Calculated properties

Q: What does PBEsol + defect scattering theory give for Al6Re [Cmcm] (remark: not checked against measurements; this defect holds the excess only below a site fraction of about 3e-09 at 400 °C; only the initial slope, as a whole at.% may add far less; may not be converged with the cell's size)?
A: The residual resistivity per at.% of excess Re (dilute limit, with Al vacancy as the compensating defect, at the 8f Al site) is 266 μΩ cm.